Simulation summary

Calculations on potassium tantalate (KTaO3) [Pm-3m] with r²SCAN with the gap of HSE06, with independent particles yield an optical constant k of the film at 365 nm of 0.00 and a 365 nm refractive index (RI) of the film of 2.34.
With r²SCAN, with independent particles, we obtain for HfTaB4 [P6/mmm] an optical constant k of the film at 365 nm of 2.29 and a 365 nm refractive index (RI) of the film of 2.59.
With r²SCAN, with independent particles, we obtain for Sc12Ni6Si [Im-3] an optical constant k of the film at 365 nm of 2.45 and a 365 nm refractive index (RI) of the film of 2.05.
Calculations on Th7Rh3 [P63mc] with r²SCAN, with independent particles yield an optical constant k of the film at 365 nm of 2.71 and a 365 nm refractive index (RI) of the film of 2.07.
With r²SCAN, with independent particles, we obtain for Tc3P [I-42m] an optical constant k of the film at 365 nm of 3.43 and a 365 nm refractive index (RI) of the film of 2.93.
With r²SCAN with the gap of HSE06, with independent particles, we obtain for BaCr2O4 [Pmmn] an optical constant k of the film at 365 nm of 0.00 and a 365 nm refractive index (RI) of the film of 2.16.
Calculations on V4O5(PO4)2 [P1] with r²SCAN+U with the gap of HSE06, with independent particles yield an optical constant k of the film at 365 nm of 0.39 and a 365 nm refractive index (RI) of the film of 2.41.
With r²SCAN, with independent particles, we obtain for L12 Fe3Ga an optical constant k of the film at 365 nm of 2.70 and a 365 nm refractive index (RI) of the film of 1.74.
With r²SCAN+rVV10, with independent particles, we obtain for TlLa4Te3 [Pm-3m] an optical constant k of the film at 365 nm of 1.02 and a 365 nm refractive index (RI) of the film of 2.58.
Calculations on CaScSbTe [P63mc] with r²SCAN+rVV10 with the gap of HSE06, with independent particles yield an optical constant k of the film at 365 nm of 1.68 and a 365 nm refractive index (RI) of the film of 3.16.
Calculations on Ca4GaSi3 [Pmm2] with r²SCAN, with independent particles yield an optical constant k of the film at 365 nm of 2.24 and a 365 nm refractive index (RI) of the film of 2.59.
With r²SCAN, with independent particles, we obtain for TaTe5 [Cmcm] an optical constant k of the film at 365 nm of 2.27 and a 365 nm refractive index (RI) of the film of 2.47.
Calculations on wurtzite-stannite Ag2HgSnSe4 with r²SCAN+rVV10, with independent particles yield an optical constant k of the film at 365 nm of 1.11 and a 365 nm refractive index (RI) of the film of 2.74.
With r²SCAN, with independent particles, we obtain for Al2Hf5N3 [R-3m] an optical constant k of the film at 365 nm of 2.67 and a 365 nm refractive index (RI) of the film of 2.12.
With r²SCAN, with independent particles, we obtain for HfMoAl [Amm2] an optical constant k of the film at 365 nm of 2.91 and a 365 nm refractive index (RI) of the film of 2.32.
Calculations on Au3Cd [Pm-3m] with r²SCAN, with independent particles yield an optical constant k of the film at 365 nm of 2.42 and a 365 nm refractive index (RI) of the film of 1.31.